- ferroelectric t-BaTiO₃(001) (P4mm) between (001)-oriented platinum plates with no voltage across them, 17 cation planes thick, ending in TiO2, fcc Pt strained to fit the film, abrupt single-domain model, with Al in place of all the outermost cations at its top interface, polarized toward the top interface, reached by spontaneous reversal from the opposite polarity: RPBE on r2SCAN+rVV10 geometries (remark: not checked against measurements; carriers spilled into the film in r2SCAN+rVV10, so barriers and fields reflect a pinned band edge, not the interface) E⊥ in the film (normal to the film plane, negative if opposing P) -1.4 MV/cm
- TiN/o-Hf₀.₅Zr₀.₅O₂/TiN stack in short circuit ((001)-oriented Pca2_1 film, Ti-terminated (111) electrodes), 8 cation planes thick, ordered alloy, rock-salt TiN strained to fit the film, abrupt single-domain model, polarization counted from cubic fluorite, with W in place of all the outermost cations and 1 O added for each outermost cation at its top interface, polarized away from the top interface: PBEsol on r2SCAN+rVV10 geometries (remark: not checked against measurements; the film became distorted at an interface) E⊥ in the film (normal to the film plane, negative if opposing P) -9.4 MV/cm
- a shorted capacitor of tetragonal (P4mm) PbTiO3 (001) between RuO2-ended SrRuO3(001) electrodes, 17 cation planes thick, ending in PbO, cubic perovskite SrRuO3 strained to fit the film, abrupt single-domain model, with Ca in place of all the outermost cations at its top interface, polarized toward the top interface: RPBE on r2SCAN+rVV10 geometries (remark: not checked against measurements; sensitive to spin; a band edge is near the Fermi level in r2SCAN+rVV10, so carriers may spill into the film) E⊥ in the film (normal to the film plane, negative if opposing P) -3.6 MV/cm
- short-circuited Ru(0001)/Hf₀.₅Zr₀.₅O₂(111)/Ru(0001) capacitor with a polar Pca2_1 film, 6 cation planes thick, ordered alloy, hcp Ru strained to fit the film, abrupt single-domain model, polarization counted from cubic fluorite, with In in place of all the outermost cations and 1/2 O removed for each outermost cation at its top interface, polarized away from the top interface: RPBE on r2SCAN+rVV10 geometries (remark: not checked against measurements) E⊥ in the film (normal to the film plane, negative if opposing P) -4.4 MV/cm